DFT-r2SCAN gives SrCaSc2N2O2 (space group Pm) an average N-site bond length (2 nearest neighbors) of 2.087 angstrom.